O diffusion along the Σ5 (001) twist grain boundary in fcc Cu | PBEsol (remark: the same calculation in r2SCAN missed its lab check) | diffusion activation energy along [310], including any defect formation 0.26 eV | diffusion activation energy along [-130], including any defect formation 0.25 eV | activation energy in the easiest direction minus the bulk value -0.33 eV | activation enthalpy of s·δ·Dgb relative to volume diffusion, lowest-energy direction -1.21 eV
N diffusion along the (21-31) twin boundary in hcp Ru | r2SCAN (remark: this method missed its lab check) | diffusion activation energy along [-12-1-3], including any defect formation 0.56 eV | activation energy including any defect formation (in the plane, perpendicular to [-12-1-3]) 1.31 eV | activation energy in the easiest direction minus the bulk value -0.44 eV | activation enthalpy of s·δ·Dgb relative to volume diffusion, lowest-energy direction -2.14 eV